[PET-MAD-S 1.6 (machine-learned potential)] W4MoC4 in I4/m: bulk modulus = 351 GPa
[HSE03] In2SiS in R-3m: calculated band gap = 0.00 eV
[r²SCAN+rVV10] VIr2Rh in P4/mmm (remark: doubtful: it includes the strain energy of another functional's geometry): energy of mixing from VIr3 and VRh3 in the Pm-3m structure = -8.797 meV/atom
[HSE03] Ti4PdInC2 in P-6m2: volume = 13.9 Å³ per atom